First-principles data

HSE06 ΔSCF on r2SCAN+rVV10 geometries run on α-cristobalite SiO2(101) with 4.9 single silanols per nm², surface O atom (bonded to Si, and to Hf of the adsorbate; 0.1 Å above the adsorbate-free surface's top heavy atom) beside the adsorbed product of the step O-Hf(MeCp)2(OMe)* → O-HfH(MeCp)2* + H2C=O (earlier: Hf(MeCp)2Me(OMe) binds at O-H and loses Me as CH4), coverage 0.61 per nm² (remark: its lab check passed, but had no case like this; the product may have lower forms) finished: O 1s BE (vs. E_vac of the adsorbate-free surface, one-point calibration to experiment) = 536.48 eV, O 1s chemical shift referenced to the substrate's own O 1s line = -1.48 eV
PBEsol ΔSCF on r2SCAN+rVV10 geometries run on amorphous InGaZnO₄ with 6.9 OH groups/nm², C atom (bonded to 3 H and C) of intact adsorbed acetic acid, surface coverage 0.86 nm⁻² (remark: its lab check passed, but had no case like this; one small patch, and a learned potential made the glass; the surface is metastable, as it has a lower form) finished: C 1s BE (vs. E_vac of the adsorbate-free surface, one-point calibration to experiment) = 290.40 eV